We ran r2SCAN on the (211) surface plane of pyrite IrO2 and found that its surface energy σ is 2.1 J/m2.
When BaLa3Sb3 [R3c] is calculated with r2SCAN, the ρ is 6.28 g/cm^3, the energy relative to the most stable decomposition products is 42 meV/atom, the cohesive energy Ec is 4.38 eV per atom and the Fermi-level density of states is 0.98 per eV per atom.
When BiB7O12 [P1] is calculated with HSE06, the calculated minimum direct band gap is 6.45 eV.
We ran r2SCAN on Ag6CrCl8 [I4/mmm] and found that its ΔHf is -0.8 eV per atom.
We ran r2SCAN on NbGeSb [I4/mmm] and found that its average volume per atom is 19 Å³ per atom.
We ran r²SCAN+U on Ni9Al2O12 [C2/m] and found that its incompressibility is 198 GPa.
When Ca6Bi2S9 [P-31m] is calculated with r²SCAN+rVV10, the ρ is 3.80 g/cm^3, the energy relative to the most stable decomposition products is 39 meV/atom and the cohesive energy Ec is 4.56 eV per atom.
When the (001) surface of TaSn2 [Fddd] is calculated with r2SCAN, the work function Φ is 4.3 eV.
When Ac2TiO5 [Pnma] is calculated with r2SCAN, the calculated electronic band gap is 3.5 eV.
When the (111) surface of RuNbO4 [P21/c] is calculated with r2SCAN, the IP is 5.4 eV.
When PtTi8Ge16O47 [P1] is calculated with HSE06, the magnetic moment is 0.0 μB per atom.
We ran HSE06 on AlV3O9 [C2/c] and found that its calculated electronic band gap is 3.9 eV.
When Ti4Al2C3 [R-3m] is calculated with r2SCAN, the ΔHf is -0.8 eV per atom.
When Sc3Ti3N5 [C2/m] is calculated with r2SCAN, the incompressibility is 206 GPa.
We ran r2SCAN on Tl7Ru8O28 [R-3m] and found that its shear elastic modulus is 76 GPa and its Young's modulus is 196 GPa.
We ran r2SCAN on Mg2Ta2W3N8 [Cmcm] and found that its average volume per atom is 10 Å³ per atom.
When Sr2CaONF [Imm2] is calculated with r2SCAN, the shear elastic modulus is 52 GPa and the Young's modulus is 128 GPa.
When Ag47InS24 [Amm2] is calculated with r²SCANh, the magnetic moment is 0.0 μB per atom.
We ran r2SCAN on the (130) surface plane of CaRh3Si2 [Imma] and found that its work function Φ is 4.0 eV.
We ran r²SCAN+U on Ba7BiCu4Ir4O24 [Pc] and found that its incompressibility is 117 GPa.
When Ti3Cd2Al [P4mm] is calculated with r2SCAN, the ΔHf is -0.1 eV per atom.
When Na8Ta9N18 [C2/m] is calculated with r2SCAN, the shear elastic modulus is 88 GPa and the Young's modulus is 216 GPa.
We ran r2SCAN on Ca5Ga2 [C2/c] and found that its ΔHf is -0.3 eV per atom.
When Zr2IrAu2Zn [Amm2] is calculated with LDA, the shear elastic modulus is 60 GPa and the Young's modulus is 162 GPa.
When AcGe [Cmcm] is calculated with r2SCAN, the magnetic moment is 0.0 μB per atom.
We ran r2SCAN on the (001) surface plane of CuV2O6 [P21/c] and found that its surface energy σ is 0.6 J/m2.
When ScSnSbO6 [P42nm] is calculated with G0W0 from r²SCAN (with r²SCAN's spin-orbit coupling added), the calculated direct bandgap Eg,dir (G0W0 with SOC) is 4.33 eV and the calculated difference between the direct and fundamental band gaps (G0W0+SOC) is 0.00 eV.
When Cu2Al2Te3Se [Pmn21] is calculated with r²SCAN+rVV10, the ρ is 5.23 g/cm^3, the energy relative to the most stable decomposition products is 27 meV/atom and the cohesive energy Ec is 3.70 eV per atom.
We ran r²SCAN+rVV10 on Sr11InSb9 [Iba2] and found that its calculated electronic band gap is 1.2 eV.
We ran r2SCAN on Hf4MoC5 [I4/m] and found that its ρ is 12.07 g/cm^3, its energy relative to the most stable decomposition products is 64 meV/atom, its cohesive energy Ec is 7.76 eV per atom and its Fermi-level density of states is 0.34 per eV per atom.
When HgZnBe2Te4 [I-4] is calculated with G0W0 from r²SCAN (with r²SCAN's spin-orbit coupling added), the calculated direct bandgap Eg,dir (G0W0 with SOC) is 2.27 eV and the calculated difference between the direct and fundamental band gaps (G0W0+SOC) is 0.07 eV.
When Zr2Nb2Mn3Fe3Si2 [P-6m2] is calculated with r2SCAN, the ρ is 7.29 g/cm^3, the energy relative to the most stable decomposition products is 79 meV/atom, the cohesive energy Ec is 5.12 eV per atom and the Fermi-level density of states is 0.68 per eV per atom.